Within rev-vdW-DF2, the band of the N-H stretch of hydrogen-bonded NH bonded to two Si (one mode per cell) at the reacting site after the step N-H* + HfBr4 → N-HfBr3* + HBr on β-Si$_{3}$N$_{4}$(0001) with surface densities of 6.0 nm⁻² for NH$_{2}$ and 6.0 nm⁻² for NH (1.5 nm² cell) (remark: the product may have lower forms) is found to have a mean bond distance of the stretching bonds of 1.047 Å.

Within r2SCAN ΔSCF on r2SCAN+rVV10 geometries, a Cl atom (in Cl4Ta; bonded to Ta) of reacted TaCl5 (split into Cl4Ta (on Al and N) and Cl (on Al)) on bare AlN(10-10) (coverage 1.08 per nm²) (remark: not checked against measurements; other products may be lower) is found to have a Cl 2p3/2 CLS relative to gas-phase TaCl$_{5}$ (Cl bonded to Ta, averaged over 5 atoms) of -2.53 eV, a Cl 2p3/2 initial-state CLS relative to the Cl bonded to Ta in the free TaCl$_{5}$ molecule, mean of 5 such atoms of -1.37 eV and a ΔE$_{FS}$(Cl 2p3/2) relative to the mean over 5 Cl atoms bonded to Ta in gaseous TaCl$_{5}$ of -1.16 eV.

The $\mathrm{Be_{Ga}}$–$\mathrm{Mg_{Ga}}$ complex in wurtzite GaN (charge -1, spin 1/2, about C1 symmetry, nucleus: Ga with 4 N at 1.94 to 1.96 Å, 3.44 Å from the atom with the most spin) was studied in r2SCAN on HSE06 geometries, where its Voronoi atomic spin population ρ equals -0.003 electrons.

$\mathrm{Tc_{Zr}}$ in monoclinic ZrO$_{2}$ (space group P2$_{1}$/c) (charge 0, spin 3/2, about C1 symmetry, nucleus: Zr with 7 O at 2.06 to 2.29 Å, 3.36 Å from the atom with the most spin) was studied in HSE06, where its Voronoi atomic spin population ρ equals 0.007 electrons, its local s-channel spin population (PAW-sphere projection) equals 0.003 electrons, its site-projected net spin of p character (PAW sphere) equals 0.001 electrons and its atomic d spin population ρ$_{d}$ (PAW sphere) equals 0.004 electrons.

Within r²SCAN, Pca2₁ HfO$_{2}$ with Al on 6.25% and W on 3.12% of the cation sites (stress-free, one quasi-random Hf29Al2WO64 cell, uniform polarization reversal with oxygen crossing the cation planes, through Pbcm) (remark: the same calculation in r2SCAN+rVV10 missed its lab check; real films switch at far lower fields) is found to have a theoretical intrinsic coercivity from the steepest slope of the polarization-reversal path, forward of 17.4 MV/cm and an intrinsic coercive field from max. dE/dP along the path, backward switching of 16.3 MV/cm.

An O atom (neighbours Ga at 1.79 Å (which has 4 O), Ga at 1.88 Å (5 O), Ga at 1.99 Å (5 O); 1.44 Å from the defect) at an O vacancy (charge +2; the missing O was bonded to 3 Ga; nearest metals Ga at 1.6 Å, Ga at 2.1 Å, Ga at 2.2 Å, Ga at 3.1 Å and Ga at 3.3 Å) in non-crystalline Ga$_{2}$O$_{3}$ was studied in r²SCAN (remark: such values missed their lab check; a learned potential made the glass; includes a lasting rearrangement of the glass), where its NQCC C_Q for ¹⁷O equals 4.50 MHz and its quadrupole asymmetry parameter η equals 0.45.

Interstitial Cl in diamond cubic Si (space group Fd-3m) (charge 0, spin 1/2, about C2 symmetry, nucleus: Cl with 2 Si at 2.17 Å, part of the defect, 2.17 Å from the atom with the most spin) was studied in PBEsol on HSE06 geometries (remark: the cell is far too small for this state; sensitive to the k-mesh; the isotropic part lacks core polarization; in a test radical the isotropic part was over 25% off the all-electron value), where its ³⁵Cl isotropic HFCC equals 28.1 MHz and its anisotropic HFCC b for ³⁵Cl (A∥ = a$_{iso}$ + 2b) equals -0.50 MHz.

The reaction Ge-H* + BCl3 → Ge-Cl* + BHCl2 (ligand's swap with surface hydrogen) on Ge(100)-(2×1)-H with singly H-terminated dimer atoms (1.28 nm² cell) was studied in rev-vdW-DF2//r2SCAN+rVV10 (remark: not checked against measurements), where its ΔE$_{ads}$ before reaction (negative if bound) equals -0.29 eV, its reaction energy ΔE, separated reactants → separated products equals -0.11 eV, its energy of the adsorbed products relative to the separated reactants, before desorption equals -0.35 eV and its E$_{des}$ (product) equals 0.24 eV.

gaseous SiMe3(hfac) (name: (hexafluoroacetylacetonato)trimethylsilane) was studied in binary-encounter-Bethe (BEB) theory on G0W0 levels//ωB97X-D3(BJ) (remark: not checked against measurements), where its total ionisation cross section σ$_{ion}$ for 12 eV electrons equals 0.359 Å², its total ionisation cross section σ$_{ion}$ for 15 eV electrons equals 1.82 Å², its total ionisation cross section σ$_{ion}$ for 20 eV electrons equals 6.96 Å², its total ionisation cross section σ$_{ion}$ for 30 eV electrons equals 16.5 Å², its total ionisation cross section σ$_{ion}$ for 50 eV electrons equals 25.9 Å² and its total ionisation cross section σ$_{ion}$ for 70 eV electrons equals 29.1 Å².

Be on Si's site next to Ti on Si's site in 4H-SiC (space group P63mc) (4H polytype, charge 0, spin 1, on the hexagonal site of Si and the quasi-cubic site of Si, about Cs symmetry, nucleus: Si with 4 C at 1.87 to 1.90 Å, 1.87 Å from the atom with the most spin, mean of 2 alike) was studied in DD-PBE0 on HSE06 geometries (remark: rough, as it's sensitive to the k-mesh; the isotropic part lacks core polarization), where its ²⁹Si a$_{iso}$ equals 11.1 MHz and its ²⁹Si anisotropic hyperfine parameter b (with A∥ = a + 2b) equals -1.34 MHz.

the SiHCl$_{3}$* → SiCl$_{3}$* + H* step on Si-terminated CoSi$_{2}$(111) at an N,N'-diisopropylacetamidinate (iPr-amd) precoverage of 1.3 nm⁻² (1.49 nm² cell, iPr-amd: N,N'-diisopropylacetamidinate) was studied in RPBE//rev-vdW-DF2 (remark: the clean surface's cell may differ in width), where its ΔE$_{a}$,app (covered − clean), with gas-phase reference states equals 1.13 eV.

Within r2SCAN-D4//ωB97X-D3(BJ), the gas-phase ion-pair formation e⁻ + Se(NH2)(NEt2) → Se(NEt2)⁺ + NH2⁻ + e⁻ (remark: not checked against measurements) is found to have an E$_{th}$ (thermochemical, 0 K) of 8.92 eV.